Simulation summary

We ran transition-state theory on optB88-vdW//r2SCAN+rVV10 on the reaction C4H12NOSi* + H* → C4H13NOSi at a full inhibitor layer of bis(dimethylamino)dimethylsilane (bound by SiMe2(NMe2)2 + H* → SiC4H12N* + C2H7N; 2.1 per nm²) on amorphous SiO2 with 4.1 OH per nm² (1.45 nm² cell) (remark: r2SCAN+rVV10 missed its lab check on layers' densities and losses; a lower path may exist; one patch of a glass that a learned potential made; the adsorbed product is no minimum; the loss may only thin the layer; the products lie above the transition state; the slab has a lower form) and found that its log10 of the net rate per site in s⁻¹, ignoring competing reactions (150 °C) is -10.0, its log10 of the net rate per site in s⁻¹, ignoring competing reactions (250 °C) is -4.5, its log10 of the net rate per site in s⁻¹, ignoring competing reactions (350 °C) is -0.8 and its log10 of the net rate per site in s⁻¹, ignoring competing reactions (450 °C) is 1.6.
When the reaction Hf(OiPr)4 → Hf(OiPr)3* + OiPr* (Hf(OiPr)4 = tetraisopropoxohafnium) on amorphous Al2O3 with 7.2 OH per nm² (2.22 nm² cell, gas at 10 Pa) is calculated with transition-state theory on optB88-vdW//r2SCAN+rVV10 (remark: r2SCAN+rVV10 missed its lab check on sticking probabilities; a higher saddle may lie on the way; an unconfirmed saddle; includes a surface proton's move; one patch of a glass that a learned potential made; other bonds change too; the product can fall back, so it assumes a further step that takes 1 s; the saddle may be that of another motion; the slab has a lower form; with estimated vibrations), the log10 of the net rate per site in s⁻¹, ignoring competing reactions (150 °C) is 1.3, the log10 of the net rate per site in s⁻¹, ignoring competing reactions (250 °C) is 1.0, the log10 of the net rate per site in s⁻¹, ignoring competing reactions (350 °C) is 0.9 and the log10 of the net rate per site in s⁻¹, ignoring competing reactions (450 °C) is 0.5.
We ran transition-state theory on r2SCAN+rVV10 on the reaction PhCOOH → C7H5O2* + H* (by O-H scission, opening one of the surface's Si-N bonds; PhCOOH = benzoic acid) on a-Si3N4 with 4.3 NH2/nm² and 4.3 NH/nm² (1.16 nm² slab cell, gas phase at 10 Pa) (remark: this method missed its lab check on sticking probabilities; its edge-sharing tetrahedra may be unusually reactive; one patch of a glass that a learned potential made; the product can fall back, so it assumes a further step that takes 1 s; the saddle covers only part of the step; the slab has a lower form; with estimated vibrations) and found that its log10 of the net rate per site in s⁻¹, ignoring competing reactions (150 °C) is 1.5, its log10 of the net rate per site in s⁻¹, ignoring competing reactions (250 °C) is -1.4, its log10 of the net rate per site in s⁻¹, ignoring competing reactions (350 °C) is -3.5 and its log10 of the net rate per site in s⁻¹, ignoring competing reactions (450 °C) is -5.0.
When the reaction Mo(NMe2)4 → Mo(NMe2)3* + NMe2* (Mo(NMe2)4 = tetrakis(dimethylamido)molybdenum) at a full inhibitor layer of acetylacetone (enol) (bound by Hacac → C5H7O2* + ½ H2; 2.7 per nm²) on bare W(110) (1.48 nm² cell, gas at 10 Pa) is calculated with transition-state theory on optB88-vdW//r2SCAN+rVV10 (remark: not checked against measurements; a structure isn't fully relaxed; from a constrained structure, not a true saddle; its electronic state is in doubt; the final products' energy is unknown; the inhibitors move aside, over an unknown barrier; with estimated vibrations), the log10 of the net rate per site in s⁻¹, ignoring competing reactions (150 °C) is -64.4, the log10 of the net rate per site in s⁻¹, ignoring competing reactions (250 °C) is -53.3 and the log10 of the net rate per site in s⁻¹, ignoring competing reactions (350 °C) is -45.7.